Calculated properties

Pb3SnSe4 (P-1), neutral vacant tin site, supercell of 32 atoms
functional: TASK
calculated largest eigenvalue gap in the neighborhood of the Fermi level: 1.121 eV
calculated HOMO-LUMO gap: 0.000 eV

Al2AsSb (I-42d)
functional: HSE06
calculated largest eigenvalue gap in the neighborhood of the Fermi level: 1.843 eV
calculated HOMO-LUMO gap: 1.843 eV

Sc4InAlN6 (P2/m), substitutional gallium on the aluminum site, 1 in every 4 substituted
functional: RS-DDH
calculated largest eigenvalue gap in the neighborhood of the Fermi level: 1.827 eV
calculated HOMO-LUMO gap: 1.827 eV

anti-K2NiF4-type Ca4Bi2O, substitutional nitrogen on the oxygen site, 1 in every 5 substituted
functional: r2SCAN+D3(BJ)-ATM
calculated largest eigenvalue gap in the neighborhood of the Fermi level: 1.121 eV
calculated HOMO-LUMO gap: 0.000 eV

Mg2Zn4SeTe5 (P3m1), neutral vacant tellurium site (site 4 of 5), supercell of 36 atoms
functional: HSE06
calculated largest eigenvalue gap in the neighborhood of the Fermi level: 1.836 eV
calculated HOMO-LUMO gap: 1.836 eV

Ag2CdSnSSe3 (Cm)
functional: HSEsol
calculated largest eigenvalue gap in the neighborhood of the Fermi level: 0.695 eV
calculated HOMO-LUMO gap: 0.695 eV

SrFeO6I (P312), neutral O vacancy, 27-atom cell
functional: HSE06
remark: not the ground state; doubtful: two programs disagree under PBEsol
calculated largest eigenvalue gap in the neighborhood of the Fermi level: 2.714 eV
total spin moment per cell: 15 μB
largest on-site spin moment: 4.131 μB

MgZn7S7Te (P1)
functional: TASK
calculated largest eigenvalue gap in the neighborhood of the Fermi level: 2.609 eV
calculated HOMO-LUMO gap: 2.609 eV

Mg4STe3 (Pmm2), neutral S vacancy, 32-atom cell
functional: HSE06
calculated largest eigenvalue gap in the neighborhood of the Fermi level: 1.997 eV
calculated HOMO-LUMO gap: 1.997 eV

braggite (PdPt3S4), substitutional chlorine on the sulfur site, 1 in every 16 substituted
functional: HSE06
calculated largest eigenvalue gap in the neighborhood of the Fermi level: 0.978 eV
calculated HOMO-LUMO gap: 0.000 eV

Mg2Zn3Te5 (I-4m2), neutral vacant zinc site (site 1 of 2), supercell of 30 atoms
functional: HSE06
calculated largest eigenvalue gap in the neighborhood of the Fermi level: 2.276 eV
calculated HOMO-LUMO gap: 0.000 eV

HMnCl3, 2D sheet
functional: r2SCAN
calculated largest eigenvalue gap in the neighborhood of the Fermi level: 2.931 eV
calculated HOMO-LUMO gap: 2.931 eV